Task: estimate the r2SCAN+rVV10//rev-vdW-DF2 result for the BOC(CF3)(CHC(CF3)(O)) surface species on Rh(111) (remark: the same calculation in rev-vdW-DF2 missed its lab check; the slab's lower magnetic state isn't used).
Answer: formation energy, gas references BH3, H2O, CH4, HF and H2 6.29 eV